Calculated properties

crystal	space group	case	theory	result
Ba2PdGeSi2	P21	(100) surface	the study of adsorption in the RPA (on RPBE's orbitals and structures)	RPA energy of atop CO relative to its most stable non-atop site 0.00 eV
tetragonal RhIn2 intermetallic	P4/mmm	(100) facet, sites: 2	the study of adsorption in the RPA (on RPBE's orbitals and structures)	RPA energy of atop CO relative to its most stable non-atop site -0.38 eV
orthorhombic Li2Pd2Be intermetallic	Immm	(001) facet	the study of adsorption in the RPA (on RPBE's orbitals and structures)	RPA energy of atop CO relative to its most stable non-atop site 0.22 eV; RPA site energy difference for adsorbed H (atop minus most favorable other site) 0.12 eV
Ru2AlGeSi	P4/mmm	(001) surface, sites: 2	the study of adsorption in the RPA (on RPBE's orbitals and structures)	RPA energy of atop CO relative to its most stable non-atop site 0.20 eV
L10 PtZn	P4/mmm	(101) surface, sites: 2	the study of adsorption in the RPA (on RPBE's orbitals and structures)	RPA energy of atop CO relative to its most stable non-atop site -0.29 eV
(112)-oriented tetragonal thorium palladium germanide ThPd2Ge2 surface	I4/mmm	sites: 2	the study of adsorption in the RPA (on RPBE's orbitals and structures)	RPA energy of atop CO relative to its most stable non-atop site -0.01 eV
orthorhombic Rh6InAl4Sn intermetallic	Pmmm	(001) facet, sites: 2	the study of adsorption in the RPA (on RPBE's orbitals and structures)	RPA energy of atop CO relative to its most stable non-atop site 0.04 eV
rhombohedral RuPt3 intermetallic	R-3m	(0001) facet, sites: 2	the study of adsorption in the RPA (on RPBE's orbitals and structures)	RPA energy of atop CO relative to its most stable non-atop site -0.11 eV